Simulation summary

compound  case  functional  remark  log10 of the forward prefactor in s⁻¹ at 250 °C, with the adsorbed state as the initial state  decadic logarithm of the rate coefficient in s⁻¹ for reaction out of the adsorbed state at 250 °C
bare TiN(100) surface  reaction Mo(cht)(CO)3 → C10H7MoO3* + H* (by C-H scission, on the surface's metal atoms; Mo(cht)(CO)3 = tricarbonyl(cycloheptatriene)molybdenum) at a full inhibitor layer of butylphosphonic acid (bound by BuPO3H2 → PC4H10O3* + ½ H2; 5.6 per nm²), less one molecule per cell,, 1.78 nm² surface unit cell, gas-phase pressure of 10 Pa  transition-state theory on r2SCAN+rVV10  not checked against measurements; from a constrained structure, not a true saddle; its electronic state is in doubt; with estimated vibrations  10.8  -29.3